{"compound": "(11-20)-oriented CoIr3Ru3 surface", "space_group": "R3m", "system": "6.7 Å slab", "method": "PBEsol", "net magnetic moment μ [μB/atom]": 0.3}